Relaxed structures from a DFT study of Cd on Ga's site in Ga3AlP4 (P-43m)

They can include metastable forms and reference structures, such as a clean host or a free molecule. Learned potentials proposed many of the starting structures, and made any amorphous part.

A periodic cell (Al6CdGa17P24, charge -1), relaxed in r2SCAN:
48
Lattice="-5.4595 -5.4595 5.4595 -5.4595 5.4595 5.4595 -5.4595 0 -10.9189" pbc="T T T"
Ga -8.205 -0.028 -8.167
P -6.903 1.271 -6.743
Ga -8.175 -2.756 -5.465
Ga -8.2 2.704 -5.455
Al -10.896 5.436 -5.477
Al -5.479 -0.024 -5.44
P -9.472 -4.187 -4.175
P -6.828 -1.384 -4.071
P -9.563 1.362 -4.082
P -4.085 1.355 -4.099
P -12.28 4.093 -4.094
Cd -10.916 -2.731 -2.73
Ga -5.467 -2.727 -2.707
Ga -8.17 0.018 -2.711
Ga -2.728 -0.005 -2.729
Ga -10.917 2.721 -2.73
P -6.832 -4.097 -1.361
P -4.097 -1.36 -1.356
P -12.269 1.362 -1.377
P -6.795 1.389 -1.366
P -9.554 4.094 -1.364
P -9.465 -1.278 -1.277
Ga -8.172 -2.709 0.019
Al -10.897 0.018 0.013
Al -5.454 0.01 0.008
Ga -8.188 2.732 -0.005
P -12.264 -1.385 1.349
P -6.807 -1.354 1.388
P -9.556 1.392 1.386
P -4.082 1.362 1.361
P -6.819 4.099 1.356
Ga -10.903 -2.727 2.709
Ga -5.47 -2.728 2.75
Ga -13.629 -0.027 2.707
Ga -8.187 0.016 2.731
Ga -5.448 2.734 2.706
P -6.829 -4.104 4.099
P -9.567 -1.353 4.073
P -4.112 -1.384 4.112
P -6.817 1.394 4.073
P -4.088 4.077 4.071
Ga -8.202 -2.709 5.44
Al -5.478 0.02 5.448
Al -10.922 0.01 5.454
Ga -8.187 2.731 5.464
P -6.907 -1.28 6.737
P -9.577 1.387 6.826
Ga -8.201 0.016 8.17

A periodic cell (Al6CdGa17P24, charge +1), relaxed in r2SCAN with forces of up to 0.14 eV/Å left:
48
Lattice="-5.4595 -5.4595 5.4595 -5.4595 5.4595 5.4595 -5.4595 0 -10.9189" pbc="T T T"
P -9.567 4.079 -6.788
P -7.058 1.194 -6.63
Al -10.788 -0.052 -5.561
Ga -8.252 -2.62 -5.512
Al -5.549 -0.034 -5.382
Ga -8.291 2.695 -5.358
P -10.086 -3.577 -4.364
P -11.781 -1.873 -4.427
P -4.151 1.376 -4.117
P -6.865 -1.416 -4.023
P -9.625 1.328 -4.026
Ga -2.807 -0.065 -2.837
Ga -5.467 -2.724 -2.669
Ga -8.165 0.037 -2.706
Ga -10.971 2.736 -2.733
Ga -13.718 0.08 -2.559
Cd -10.988 -2.658 -2.103
P -4.092 -1.366 -1.352
P -6.802 1.398 -1.372
P -6.818 -4.066 -1.285
P -12.278 1.395 -1.293
P -9.639 4.084 -1.32
P -9.381 -1.159 -1.127
Al -5.44 0.026 -0.009
Ga -8.189 2.705 -0.002
Ga -8.161 -2.697 0.103
Al -10.894 0.079 0.11
P -4.068 1.417 1.308
P -6.823 4.065 1.335
P -6.751 -1.353 1.389
P -12.331 -1.334 1.368
P -9.539 1.419 1.449
Ga -2.718 0.033 2.609
Ga -5.422 -2.77 2.698
Ga -8.139 0.01 2.728
Ga -5.452 2.72 2.707
Ga -10.909 -2.698 2.751
Ga -13.539 -0.132 2.973
P -6.884 -4.178 3.884
P -4.028 -1.34 3.911
P -9.501 -1.352 4.077
P -6.773 1.341 4.103
Ga -8.14 -2.827 5.307
Al -5.561 -5.396 5.352
Ga -8.136 2.733 5.425
Al -10.887 -0.048 5.464
P -9.472 1.316 6.779
P -6.793 4.113 6.776

A periodic cell (Al6CdGa17P24, atomic moments summing to 0.6 μB), relaxed in r2SCAN:
48
Lattice="-5.4595 -5.4595 5.4595 -5.4595 5.4595 5.4595 -5.4595 0 -10.9189" pbc="T T T"
Ga -8.201 -0.034 -8.168
P -6.905 1.273 -6.736
Ga -8.181 -2.75 -5.47
Al -10.901 5.43 -5.476
Al -5.475 -0.031 -5.438
Ga -8.195 2.708 -5.449
P -9.465 -4.185 -4.174
P -6.831 -1.389 -4.077
P -4.089 1.349 -4.094
P -9.562 1.376 -4.083
Cd -10.921 -2.763 -2.734
Ga -5.471 -2.73 -2.707
Ga -8.158 0.031 -2.743
Ga -2.727 -0.012 -2.729
Ga -10.917 2.728 -2.73
P -4.1 -1.363 -1.362
P -12.274 1.377 -1.377
P -6.8 1.388 -1.362
P -9.553 4.093 -1.362
P -9.461 -1.236 -1.274
Ga -8.185 -2.746 0.006
Al -10.928 0.036 0.025
Al -5.454 0.004 0.002
Ga -8.187 2.732 -0.004
P -12.259 -1.388 1.358
P -6.824 -1.354 1.373
P -9.553 1.392 1.385
P -4.085 1.355 1.365
P -6.815 4.097 1.362
Ga -10.894 -2.732 2.719
Ga -5.477 -2.734 2.741
Ga -13.63 -0.039 2.71
Ga -8.187 0.015 2.73
Ga -5.442 2.733 2.705
P -6.824 -4.108 4.097
P -9.553 -1.352 4.086
P -4.118 -1.385 4.103
P -12.288 1.353 4.094
P -6.818 1.394 4.072
P -4.083 4.075 4.079
Al -5.452 0.036 5.435
Ga -8.187 -2.738 5.454
Al -10.921 0.003 5.459
Ga -8.186 2.732 5.46
P -6.907 -1.237 6.739
P -9.575 1.39 6.819
P -6.823 4.093 6.824
Ga -8.215 0.032 8.195

A periodic cell (Al12CdGa35P48, charge -1), relaxed in r2SCAN:
96
Lattice="5.4595 10.9189 5.4595 5.4595 5.4595 -10.9189 -5.4595 10.9189 -5.4595" pbc="T T T"
Ga 2.728 10.917 -13.645
Ga 0 13.655 -13.648
Ga 2.746 21.85 -13.628
P 1.366 15.023 -12.287
P 4.09 17.739 -12.285
Ga 2.72 8.204 -10.926
Al 5.436 10.921 -10.93
Ga 2.723 13.646 -10.925
Al -0.026 16.358 -10.908
Ga 2.739 19.126 -10.913
P 4.017 9.626 -9.63
P 1.347 12.296 -9.566
P 4.091 15.011 -9.556
P 1.359 17.741 -9.568
P 6.815 17.735 -9.555
P -1.373 14.997 -9.533
P 4.107 20.473 -9.543
Ga 0.009 8.183 -8.188
Cd 5.46 8.181 -8.188
Ga -2.718 10.92 -8.19
Ga 2.717 10.927 -8.213
Ga 0 13.64 -8.198
Ga 5.456 13.636 -8.192
Ga 2.723 16.38 -8.196
Ga 5.459 19.11 -8.19
Ga 2.729 21.838 -8.19
P 1.376 9.547 -6.826
P 6.902 9.633 -6.75
P -1.331 12.273 -6.84
P 4.095 12.271 -6.824
P 1.364 15.007 -6.833
P 6.821 15.011 -6.83
P 4.101 17.734 -6.828
P 9.556 17.737 -6.815
P 1.361 20.467 -6.828
P 6.809 20.47 -6.839
P 4.096 23.202 -6.824
P 4.014 6.741 -6.742
Ga -2.725 8.186 -5.461
Al 0.01 10.903 -5.467
Ga -2.71 13.616 -5.475
Ga 2.731 13.64 -5.466
Ga 8.195 13.651 -5.455
Al -0.003 16.361 -5.464
Al 5.464 16.372 -5.454
Ga 2.734 19.1 -5.466
Al 5.458 21.831 -5.463
Al -0.006 5.453 -5.447
Ga 2.713 8.156 -5.443
Al 5.482 10.925 -5.446
P -4.017 12.202 -4.181
P 1.342 6.814 -4.069
P -1.342 9.537 -4.102
P 4.09 9.551 -4.103
P 1.363 12.279 -4.099
P 6.819 12.304 -4.077
P -1.372 15.011 -4.098
P 4.092 15.007 -4.093
P 9.551 15.023 -4.092
P 1.363 17.733 -4.111
P 6.827 17.737 -4.097
P 4.096 20.465 -4.098
Ga -2.715 10.905 -2.757
Ga 0 2.724 -2.719
Ga 2.722 5.451 -2.724
Ga -0.008 8.18 -2.729
Ga 5.455 8.182 -2.74
Ga 2.726 10.908 -2.733
Ga -0.008 13.642 -2.734
Ga 5.449 13.643 -2.712
Ga 2.729 16.376 -2.732
Ga 8.17 16.362 -2.7
Ga 0.016 19.104 -2.742
P 1.367 4.088 -1.355
P -1.368 6.837 -1.375
P 4.097 6.819 -1.364
P 1.358 9.548 -1.367
P 4.085 12.272 -1.361
P 1.363 15.009 -1.37
P 6.796 14.996 -1.351
P 4.097 17.737 -1.365
P -1.339 17.763 -1.365
P 1.376 20.456 -1.392
Ga 2.724 8.18 0
Al -0.007 10.914 -0.006
Al 5.459 10.911 -0.001
Ga 2.723 13.64 0.002
Ga 8.186 13.645 0.004
Al 0.003 16.375 0
Al 0.025 21.815 -0.015
P 1.362 6.814 1.36
P 4.094 9.549 1.361
P 6.819 12.278 1.365
P 4.087 15.004 1.369
P 1.363 17.743 1.363
Ga 2.735 10.919 2.733

A periodic cell (Al12CdGa35P48, atomic moments summing to 0.6 μB), relaxed in r2SCAN:
96
Lattice="5.4595 10.9189 5.4595 5.4595 5.4595 -10.9189 -5.4595 10.9189 -5.4595" pbc="T T T"
Ga 2.726 10.922 -13.645
Ga -0.002 13.651 -13.649
Ga 2.747 21.858 -13.628
P 1.365 15.012 -12.288
Al 5.441 10.933 -10.931
Ga 2.726 13.651 -10.922
Al -0.01 16.355 -10.9
Ga 2.745 19.125 -10.905
P 4.013 9.625 -9.632
P 1.345 12.298 -9.56
P 6.822 12.276 -9.553
P 4.095 15.008 -9.556
P 1.362 17.74 -9.56
P -1.377 14.992 -9.534
P 4.111 20.471 -9.54
Cd 5.462 8.193 -8.188
Ga -2.725 10.918 -8.192
Ga 2.718 10.94 -8.209
Ga -0.003 13.649 -8.185
Ga 5.461 13.645 -8.188
Ga 2.728 16.38 -8.195
Ga 8.19 16.38 -8.184
Ga 0 19.104 -8.191
Ga 5.459 19.104 -8.189
Ga 2.73 21.84 -8.194
P 1.373 9.547 -6.835
P -1.35 12.269 -6.829
P 4.099 12.275 -6.825
P 1.368 15.01 -6.828
P 6.825 15.009 -6.824
P 4.094 17.735 -6.824
P 9.554 17.74 -6.82
P 1.366 20.472 -6.829
P 6.807 20.47 -6.841
P 4.093 23.201 -6.827
P 4.012 6.72 -6.742
P 6.907 9.629 -6.743
Ga 2.724 8.183 -5.453
Al 0.012 10.91 -5.464
Ga -2.722 13.639 -5.465
Ga 2.734 13.645 -5.463
Ga 8.194 13.647 -5.457
Al -0.004 16.367 -5.462
Al 5.462 16.376 -5.458
Ga 2.73 19.105 -5.463
Ga 8.175 19.124 -5.473
Al 5.458 21.838 -5.465
Al 5.48 10.934 -5.443
P -4.015 12.18 -4.176
P 1.358 6.81 -4.084
P -1.342 9.532 -4.107
P 4.097 9.549 -4.098
P 1.365 12.281 -4.099
P 6.819 12.304 -4.076
P -1.37 15.01 -4.092
P 4.093 15.011 -4.096
P 9.55 15.013 -4.095
P 1.366 17.73 -4.109
P 6.825 17.738 -4.097
P 4.096 20.469 -4.1
Ga 2.726 5.453 -2.723
Ga 0.005 8.189 -2.734
Ga -2.707 10.899 -2.743
Ga 2.727 10.912 -2.735
Ga -0.003 13.645 -2.729
Ga 5.443 13.646 -2.716
Ga 2.729 16.376 -2.73
Ga 8.168 16.358 -2.718
Ga 0.012 19.105 -2.745
Ga 5.461 19.104 -2.732
P 1.358 4.086 -1.358
P -1.365 6.838 -1.379
P 4.093 6.818 -1.362
P 1.364 9.548 -1.364
P -1.365 12.278 -1.365
P 4.083 12.269 -1.362
P 1.363 15.012 -1.367
P 6.8 14.993 -1.356
P 4.097 17.737 -1.367
P -1.34 17.76 -1.365
P 1.373 20.455 -1.389
Ga 2.728 8.185 0.004
Al -0.002 10.918 -0.002
Al 5.458 10.911 -0.002
Ga 2.727 13.647 -0.001
Ga 8.186 13.642 0
Al 0.002 16.378 0.003
Al 5.454 16.374 0.005
Ga 2.729 19.102 -0.002
Al 0.011 21.814 -0.019
P 4.091 9.553 1.366
P 1.364 12.278 1.361
P 6.82 12.275 1.364
P 4.087 15.01 1.369
P 1.363 17.743 1.364
Ga 5.458 13.645 2.731

A periodic cell (Al6CdGa17P24, net moment 1 μB), relaxed in HSE06 with forces of up to 0.14 eV/Å left:
48
Lattice="-5.4595 -5.4595 5.4595 -5.4595 5.4595 5.4595 -5.4595 0 -10.9189" pbc="T T T"
P -6.82 -1.353 -9.551
Ga -8.203 -0.035 -8.157
P -6.897 1.279 -6.738
Ga -8.176 -2.752 -5.471
Ga -8.2 2.706 -5.452
Al -10.892 5.433 -5.472
Al -5.481 -0.034 -5.44
P -9.467 -4.176 -4.167
P -6.825 -1.398 -4.071
P -4.093 1.343 -4.101
P -9.568 1.375 -4.081
Cd -10.925 -2.774 -2.736
Ga -5.466 -2.733 -2.697
Ga -8.155 0.032 -2.75
Ga -2.725 -0.006 -2.728
Ga -10.918 2.736 -2.731
P -4.092 -1.362 -1.357
P -12.273 1.375 -1.385
P -6.799 1.387 -1.363
P -9.556 4.104 -1.368
P -9.467 -1.228 -1.276
Ga -8.191 -2.753 -0.002
Al -10.941 0.038 0.027
Al -5.452 0.005 -0.001
Ga -8.193 2.736 -0.012
P -12.255 -1.401 1.356
P -6.834 -1.35 1.361
P -4.077 1.347 1.362
P -9.554 1.39 1.38
P -6.822 4.099 1.355
Ga -10.883 -2.732 2.722
Ga -5.492 -2.732 2.738
Ga -13.627 -0.04 2.702
Ga -8.187 0.017 2.731
Ga -5.444 2.73 2.693
P -6.823 -4.11 4.109
P -9.546 -1.352 4.093
P -4.126 -1.396 4.106
P -12.29 1.344 4.094
P -6.817 1.398 4.072
P -4.09 4.069 4.072
Al -5.45 0.038 5.432
Ga -8.176 -2.731 5.467
Al -10.919 0.003 5.461
Ga -8.181 2.736 5.47
P -6.887 -1.232 6.755
P -9.582 1.393 6.822
Ga -8.221 0.032 8.193

A periodic cell (Al6CdGa17P24, charge -1), relaxed in HSE06:
48
Lattice="-5.4595 -5.4595 5.4595 -5.4595 5.4595 5.4595 -5.4595 0 -10.9189" pbc="T T T"
P -6.821 -1.354 -9.548
Ga -8.207 -0.025 -8.155
P -9.571 -1.392 -6.798
P -6.891 1.279 -6.748
Ga -8.168 -2.761 -5.461
Ga -8.207 2.697 -5.459
Al -10.892 5.434 -5.477
Al -5.484 -0.025 -5.44
P -9.482 -4.181 -4.17
P -6.823 -1.389 -4.063
P -9.568 1.357 -4.076
P -4.085 1.354 -4.11
Cd -10.916 -2.732 -2.731
Ga -5.465 -2.728 -2.692
Ga -8.172 0.013 -2.707
Ga -2.728 0.001 -2.73
Ga -10.917 2.728 -2.73
P -6.836 -4.105 -1.356
P -12.265 1.358 -1.383
P -6.795 1.392 -1.369
P -9.554 4.106 -1.369
P -4.092 -1.354 -1.348
P -9.481 -1.285 -1.286
Ga -8.175 -2.704 0.012
Al -10.897 0.018 0.012
Al -5.46 0.01 0.008
Ga -8.194 2.735 -0.01
P -12.263 -1.393 1.339
P -6.823 4.105 1.348
P -6.809 -1.358 1.39
P -9.561 1.396 1.388
P -4.078 1.354 1.357
Ga -10.9 -2.728 2.703
Ga -13.626 -0.026 2.696
Ga -8.187 0.019 2.73
Ga -5.45 2.732 2.692
Ga -5.474 -2.729 2.756
P -6.83 -4.106 4.11
P -9.565 -1.356 4.071
P -6.813 1.397 4.072
P -4.092 4.071 4.064
Ga -8.199 -2.704 5.446
Al -5.477 0.018 5.448
Al -10.915 0.01 5.453
Ga -8.18 2.735 5.468
P -6.893 -1.285 6.745
P -9.578 1.392 6.828
Ga -8.202 0.013 8.166

A periodic cell (Al6CdGa17P24, charge +1), relaxed in HSE06:
48
Lattice="-5.4595 -5.4595 5.4595 -5.4595 5.4595 5.4595 -5.4595 0 -10.9189" pbc="T T T"
P -9.577 4.08 -6.778
P -7.054 1.199 -6.638
Al -10.799 -0.058 -5.565
Ga -8.266 -2.607 -5.507
Al -5.554 -0.031 -5.385
Ga -8.29 2.691 -5.355
P -10.124 -3.538 -4.38
P -11.777 -1.871 -4.43
P -4.15 1.367 -4.124
P -6.859 -1.421 -4.027
P -9.632 1.318 -4.032
Ga -2.811 -0.073 -2.842
Ga -5.464 -2.73 -2.673
Ga -8.166 0.03 -2.712
Ga -10.974 2.729 -2.74
Ga -13.754 0.117 -2.519
Cd -10.972 -2.682 -2.122
P -6.796 1.391 -1.38
P -6.81 -4.07 -1.273
P -4.096 -1.369 -1.344
P -12.281 1.403 -1.279
P -9.644 4.076 -1.317
P -9.397 -1.163 -1.14
Al -5.442 0.026 -0.006
Ga -8.192 2.69 -0.006
Ga -8.168 -2.692 0.102
Al -10.894 0.076 0.11
P -4.069 1.431 1.289
P -6.826 4.061 1.325
P -6.751 -1.354 1.391
P -12.316 -1.348 1.367
P -9.538 1.41 1.447
Ga -2.719 0.046 2.595
Ga -5.425 -2.766 2.705
Ga -10.893 -2.706 2.747
Ga -8.135 0.01 2.732
Ga -5.449 2.726 2.697
Ga -13.479 -0.194 3.017
P -6.89 -4.184 3.882
P -4.026 -1.326 3.904
P -9.504 -1.345 4.08
P -6.766 1.348 4.102
Ga -8.129 -2.81 5.303
Al -5.561 -5.38 5.359
Ga -8.129 2.736 5.43
Al -10.88 -0.046 5.477
P -9.473 1.323 6.786
P -6.787 4.123 6.776

A periodic cell (Al6CdGa17P24, net moment 1 μB), relaxed in DD-RSH-CAM with forces of up to 0.11 eV/Å left:
48
Lattice="-5.4595 -5.4595 5.4595 -5.4595 5.4595 5.4595 -5.4595 0 -10.9189" pbc="T T T"
P -6.817 -1.35 -9.554
Ga -8.2 -0.034 -8.156
P -6.89 1.275 -6.732
Ga -8.179 -2.751 -5.471
Ga -8.198 2.707 -5.452
Al -10.893 5.429 -5.475
Al -5.48 -0.037 -5.437
P -9.475 -4.18 -4.173
P -6.823 -1.397 -4.073
P -4.096 1.339 -4.104
P -9.57 1.373 -4.085
Ga -8.156 0.032 -2.751
Cd -10.923 -2.768 -2.735
Ga -5.467 -2.734 -2.694
Ga -2.725 -0.008 -2.728
Ga -10.918 2.737 -2.731
P -4.094 -1.359 -1.353
P -12.27 1.373 -1.381
P -6.797 1.383 -1.361
P -9.558 4.107 -1.365
P -9.47 -1.221 -1.267
Ga -8.192 -2.754 -0.002
Al -10.941 0.042 0.031
Al -5.452 0.004 -0.001
Ga -8.193 2.736 -0.013
P -12.251 -1.398 1.355
P -6.831 -1.347 1.358
P -4.078 1.342 1.359
P -9.556 1.39 1.381
P -6.819 4.101 1.352
Ga -10.882 -2.733 2.723
Ga -5.493 -2.733 2.737
Ga -13.63 -0.039 2.7
Ga -8.186 0.017 2.731
Ga -5.444 2.729 2.69
P -6.821 -4.115 4.111
P -4.129 -1.393 4.107
P -9.548 -1.35 4.097
P -12.289 1.34 4.097
P -6.815 1.397 4.073
P -4.092 4.069 4.073
Al -5.449 0.042 5.429
Ga -8.176 -2.734 5.466
Al -10.919 0.003 5.461
Ga -8.181 2.735 5.47
P -6.886 -1.225 6.746
P -9.584 1.389 6.82
Ga -8.22 0.032 8.195

A periodic cell (Al6CdGa17P24, charge -1), relaxed in DD-RSH-CAM:
48
Lattice="-5.4595 -5.4595 5.4595 -5.4595 5.4595 5.4595 -5.4595 0 -10.9189" pbc="T T T"
P -6.818 -1.351 -9.552
Ga -8.206 -0.026 -8.155
P -9.574 -1.389 -6.795
P -6.887 1.274 -6.743
Ga -8.169 -2.76 -5.46
Ga -8.205 2.698 -5.459
Al -10.892 5.432 -5.479
Al -5.483 -0.028 -5.438
P -9.486 -4.186 -4.175
P -6.821 -1.388 -4.063
P -4.087 1.349 -4.113
P -9.571 1.356 -4.08
Cd -10.916 -2.732 -2.731
Ga -5.466 -2.728 -2.689
Ga -8.173 0.014 -2.708
Ga -2.728 0 -2.73
Ga -10.917 2.728 -2.73
P -12.263 1.356 -1.379
P -6.792 1.389 -1.367
P -9.557 4.108 -1.366
P -4.094 -1.351 -1.344
P -9.485 -1.279 -1.281
Ga -8.176 -2.704 0.012
Al -10.897 0.021 0.015
Al -5.461 0.01 0.008
Ga -8.194 2.733 -0.01
P -12.26 -1.389 1.336
P -6.821 4.108 1.344
P -6.807 -1.355 1.387
P -9.563 1.395 1.388
P -4.078 1.351 1.353
Ga -10.899 -2.728 2.703
Ga -13.627 -0.027 2.696
Ga -8.187 0.018 2.73
Ga -5.449 2.732 2.69
Ga -5.475 -2.729 2.757
P -6.828 -4.111 4.113
P -9.568 -1.354 4.074
P -12.295 1.351 4.107
P -6.81 1.396 4.072
P -4.093 4.072 4.065
Ga -8.198 -2.704 5.446
Al -5.477 0.021 5.445
Al -10.915 0.01 5.453
Ga -8.18 2.734 5.469
P -6.889 -1.279 6.741
P -9.581 1.389 6.826
Ga -8.2 0.014 8.167

A periodic cell (Al6CdGa17P24, charge +1), relaxed in DD-RSH-CAM with forces of up to 0.12 eV/Å left:
48
Lattice="-5.4595 -5.4595 5.4595 -5.4595 5.4595 5.4595 -5.4595 0 -10.9189" pbc="T T T"
P -9.571 4.076 -6.779
P -7.063 1.186 -6.631
Al -10.794 -0.06 -5.564
Ga -8.261 -2.626 -5.509
Al -5.558 -0.036 -5.382
Ga -8.29 2.691 -5.35
P -10.106 -3.562 -4.354
P -11.773 -1.867 -4.416
P -4.159 1.368 -4.128
P -6.861 -1.428 -4.028
P -9.639 1.316 -4.032
Ga -2.815 -0.071 -2.843
Ga -5.466 -2.727 -2.661
Ga -8.161 0.035 -2.717
Ga -10.977 2.732 -2.738
Ga -13.714 0.07 -2.554
Cd -10.986 -2.665 -2.095
P -6.789 1.395 -1.382
P -6.817 -4.072 -1.272
P -4.094 -1.363 -1.336
P -12.276 1.387 -1.286
P -9.651 4.09 -1.322
P -9.387 -1.148 -1.132
Al -5.445 0.027 -0.005
Ga -8.196 2.695 -0.015
Ga -8.166 -2.69 0.105
Al -10.891 0.083 0.114
P -4.071 1.428 1.288
P -6.829 4.06 1.32
P -6.74 -1.359 1.394
P -12.329 -1.323 1.364
P -9.539 1.418 1.452
Ga -2.719 0.04 2.592
Ga -5.416 -2.78 2.707
Ga -10.902 -2.69 2.738
Ga -8.132 0.008 2.729
Ga -5.451 2.725 2.698
Ga -13.536 -0.135 2.975
P -6.889 -4.188 3.889
P -4.024 -1.332 3.909
P -9.508 -1.34 4.082
P -6.763 1.343 4.107
Ga -8.131 -2.808 5.306
Al -5.547 -5.382 5.353
Ga -8.13 2.732 5.434
Al -10.886 -0.046 5.474
P -9.466 1.305 6.783
P -6.777 4.128 6.765
